Simulation summary

| compound | method | remark | relative total energy (I$\bar{4}$3d phase taken as zero) [meV/atom] |
|---|---|---|---|
| spinel hafnium(IV) nitride | AM05 | doubtful: it includes the strain energy of another functional's geometry | 26.37 |